formula & system & theory & remark & result \\
\hline
fluorinated monoclinic HfO2(-111), with 18.3 F per nm² & etch step *HfF5 + *O + HF(g) + H2O(g) → *HfF5-F + *O-H + H2O(g) (HF splitting its H-F bond over HfF5 and O, with H2O as the proton's relay), 1.31 nm² cell & r2SCAN+rVV10 & other bonds change too; the saddle covers only a later part of the step; the saddle may be that of another motion; the surface is metastable, as it has a lower form & r(Hf-F) at the TS, bond formed 1.91 Å; O-H distance at the transition state (a bond that the reaction forms, shorter of two) 0.96 Å; O-H distance at the transition state (a bond that the reaction forms, longer of two) 1.04 Å; r(F-H) at the TS, bond broken 3.30 Å; r(O-H) at the TS, bond broken 1.53 Å; lower limit of the imaginary vibrational frequency at the transition state 58 1/cm \\
fluorine-functionalized amorphous Al$_2$O$_3$ at a coverage of 7.2 F/nm² & reaction F* + HfCl4 → Cl* + HfFCl3, simulation cell cross-section 1.11 nm² & r2SCAN+rVV10 & one patch of a glass that a learned potential made; other bonds change too; the saddle may be that of another motion; the slab has a lower form & d$_{TS}$(Hf–F) of the bond formed in the reaction 1.93 Å; d$_{TS}$(Cl–Al) of the bond formed in the reaction 2.15 Å; d$_{TS}$(Hf–Cl) of the bond cleaved in the reaction 2.86 Å; d$_{TS}$(F–Al) of the bond cleaved in the reaction 2.90 Å; TS imaginary frequency (lower bound) 14 1/cm \\